V<sub>2</sub>MoAl [P4<sub>2</sub>/mmc], tungsten dopant on a molybdenum site, 25% W doping
functional: MVS
DOS near E<sub>F</sub> (about ±0.4 eV): 1.078 states/eV per atom

CoFePdNi [P2/m]
functional: hybrid DFT (HSE06)
DOS near E<sub>F</sub> (about ±0.4 eV): 0.358 states/eV per atom
near-E<sub>F</sub> spin polarization: -46.00 %
maximum spin magnetic moment on a single atom: 3.401 Bohr magnetons

Mg<sub>3</sub>Sc<sub>3</sub>Rh<sub>2</sub> [P-62m], lutetium dopant on a scandium site, site fraction 1/9
functional: hybrid DFT (HSE06)
DOS near E<sub>F</sub> (about ±0.4 eV): 0.516 states/eV per atom

CuGa<sub>5</sub>O<sub>8</sub> [F-43m], neutral gallium vacancy (6-fold site), 28-atom simulation cell
functional: hybrid DFT (HSE06)
DOS near E<sub>F</sub> (about ±0.4 eV): 0.008 states/eV per atom
M<sub>tot</sub> per cell: 3 Bohr magnetons
maximum spin magnetic moment on a single atom: 0.928 Bohr magnetons

AuSbTe2 [Cmmm], Bi substituting for Te, 1 in 16
functional: DFT (r2SCAN)
DOS near E<sub>F</sub> (about ±0.4 eV): 0.454 states/eV per atom

Ni<sub>12</sub>In<sub>2</sub>AlGa [I4/mmm]
functional: BEEF-vdW
DOS near E<sub>F</sub> (about ±0.4 eV): 0.970 states/eV per atom
near-E<sub>F</sub> spin polarization: -29.04 %
maximum spin magnetic moment on a single atom: 0.340 Bohr magnetons

Mo<sub>3</sub>SnS<sub>4</sub>Se<sub>4</sub> [P3m1], arsenic dopant on a sulfur site (site 2 of 4), site fraction 1/12
functional: rVV10
DOS near E<sub>F</sub> (about ±0.4 eV): 0.325 states/eV per atom

Co<sub>2</sub>CdSi [Cmmm]
functional: HSE12
DOS near E<sub>F</sub> (about ±0.4 eV): 0.274 states/eV per atom

Mg<sub>15</sub>Sb [P-6m2], neutral magnesium vacancy (site 2 of 5), 48-atom simulation cell
functional: DFT (LDA)
DOS near E<sub>F</sub> (about ±0.4 eV): 0.420 states/eV per atom

Si<sub>8</sub>C<sub>7</sub>Ge [Pmm2]
functional: DFT (r2SCAN)
DOS near E<sub>F</sub> (about ±0.4 eV): 0.061 states/eV per atom

AlB2-type zirconium diboride, antimony dopant on a zirconium site, 12.5% Sb doping
functional: AM05
DOS near E<sub>F</sub> (about ±0.4 eV): 0.162 states/eV per atom

In<sub>3</sub>FeIr<sub>4</sub>O<sub>14</sub> [R-3m]
functional: DFT (r2SCAN)
DOS near E<sub>F</sub> (about ±0.4 eV): 0.448 states/eV per atom
near-E<sub>F</sub> spin polarization: -37.46 %
maximum spin magnetic moment on a single atom: 3.843 Bohr magnetons

LaMnGe [P4/nmm], neutral manganese on the lanthanum site, 24-atom simulation cell
functional: DFT (r2SCAN)
remark: doubtful: it relaxed to a cell whose proportions differ from the given one's by over 8%
DOS near E<sub>F</sub> (about ±0.4 eV): 0.633 states/eV per atom
near-E<sub>F</sub> spin polarization: -43.84 %
M<sub>tot</sub> per cell: 35.95 Bohr magnetons
maximum spin magnetic moment on a single atom: 4.518 Bohr magnetons

CuNi5Se8 [F-43m], Sn substituting for Ni (4-fold site), 5% Sn
functional: DFT (PBEsol)
DOS near E<sub>F</sub> (about ±0.4 eV): 0.639 states/eV per atom

Ti<sub>4</sub>Ir<sub>7</sub>Ge<sub>6</sub> [Im-3m], neutral germanium on the iridium site (6-fold site), 34-atom simulation cell
functional: DFT (PBEsol)
DOS near E<sub>F</sub> (about ±0.4 eV): 0.766 states/eV per atom

RuCo<sub>3</sub>CuAl<sub>3</sub> [P4mm], zinc dopant on an aluminum site (next to 8 Al, 4 Co, 1 Cu and 1 Ru), site fraction 1/12
functional: DFT (r2SCAN)
DOS near E<sub>F</sub> (about ±0.4 eV): 0.608 states/eV per atom
near-E<sub>F</sub> spin polarization: -43.52 %
M<sub>tot</sub> per cell: 17.5 Bohr magnetons
maximum spin magnetic moment on a single atom: 2.001 Bohr magnetons

Ni<sub>3</sub>Cu [Cmmm], neutral copper vacancy, 32-atom simulation cell
functional: DFT (r2SCAN)
DOS near E<sub>F</sub> (about ±0.4 eV): 1.066 states/eV per atom
near-E<sub>F</sub> spin polarization: -68.45 %
M<sub>tot</sub> per cell: 15.16 Bohr magnetons
maximum spin magnetic moment on a single atom: 0.772 Bohr magnetons

V<sub>3</sub>C [Cmcm], tantalum dopant on a vanadium site (15-fold site), site fraction 1/18
functional: DFT (PBEsol)
DOS near E<sub>F</sub> (about ±0.4 eV): 0.563 states/eV per atom

alpha-tin [Fd-3m], tellurium at a substitutional site, site fraction 1/32
functional: DFT (PBEsol)
remark: doubtful
DOS near E<sub>F</sub> (about ±0.4 eV): 0.244 states/eV per atom

PdIn<sub>2</sub> [I4/mcm], neutral nitrogen interstitial defect, 24-atom simulation cell
functional: optB88-vdW
DOS near E<sub>F</sub> (about ±0.4 eV): 0.393 states/eV per atom

AlB<sub>5</sub>P<sub>5</sub>As [Pm], neutral boron on the phosphorus site (site 5 of 5), 24-atom simulation cell
functional: DFT (PBEsol)
DOS near E<sub>F</sub> (about ±0.4 eV): 0.143 states/eV per atom

B20 nickel monosilicide
functional: DFT (LDA)
DOS near E<sub>F</sub> (about ±0.4 eV): 0.358 states/eV per atom

Ag<sub>3</sub>In<sub>4</sub>Sn [P3m1], gallium dopant on an indium site (next to 3 Ag and 9 In), site fraction 1/16
functional: DFT (r2SCAN)
remark: doubtful
DOS near E<sub>F</sub> (about ±0.4 eV): 0.357 states/eV per atom

CoPtGeSi [Pmc2<sub>1</sub>], gallium dopant on a cobalt site, site fraction 1/8
functional: hybrid DFT (HSE06)
DOS near E<sub>F</sub> (about ±0.4 eV): 0.186 states/eV per atom

TiMo2 [Fd-3m]
functional: SOGGA11
DOS near E<sub>F</sub> (about ±0.4 eV): 0.728 states/eV per atom

NbMoSe4 [R3m], neutral Nb interstitial, 24-atom cell
functional: v2-sregTM
remark: doubtful: the average over energy may be far from the value at the Fermi level itself, and can even change the other way
DOS near E<sub>F</sub> (about ±0.4 eV): 0.434 states/eV per atom

Pd<sub>5</sub>Au<sub>2</sub>Cu [I4/mmm], platinum dopant on a gold site, 25% Pt doping
functional: HISS
remark: doubtful: the k-mesh, or the interpolation on it, may be too coarse
DOS near E<sub>F</sub> (about ±0.4 eV): 0.619 states/eV per atom

Co<sub>8</sub>Si [I4/mmm]
functional: DFT (r2SCAN)
DOS near E<sub>F</sub> (about ±0.4 eV): 0.752 states/eV per atom
near-E<sub>F</sub> spin polarization: -61.87 %
maximum spin magnetic moment on a single atom: 1.851 Bohr magnetons

Sr2PtZn7 [C222], Ni substituting for Zn (site 4 of 5), 1 in 21
functional: r2SCAN+rVV10
DOS near E<sub>F</sub> (about ±0.4 eV): 0.469 states/eV per atom

Sc<sub>6</sub>GeSe<sub>2</sub>S<sub>3</sub> [C2/m]
functional: DFT (PBEsol)
DOS near E<sub>F</sub> (about ±0.4 eV): 0.438 states/eV per atom
polycrystalline shear modulus in the Voigt-Reuss-Hill approximation: 58.16 GPa
Young's modulus (Voigt–Reuss–Hill average): 145.3 GPa
Poisson's ratio (Hill): 0.249
polycrystalline longitudinal sound velocity: 6.233 km/s
transverse acoustic velocity v<sub>T</sub> in polycrystalline form: 3.603 km/s

Fe<sub>2</sub>PtNi<sub>5</sub> [R3m], ruthenium dopant on an iron site (next to 6 Fe and 6 Ni), 12.5% Ru doping
functional: DFT (r2SCAN)
DOS near E<sub>F</sub> (about ±0.4 eV): 0.959 states/eV per atom
near-E<sub>F</sub> spin polarization: -67.18 %
M<sub>tot</sub> per cell: 37.19 Bohr magnetons
maximum spin magnetic moment on a single atom: 3.063 Bohr magnetons

ScIrSn [P4/nmm], Zr substituting for Sc, 1 in 8
functional: HSEsol
remark: doubtful: the average over energy may be far from the value at the Fermi level itself, and can even change the other way
DOS near E<sub>F</sub> (about ±0.4 eV): 0.250 states/eV per atom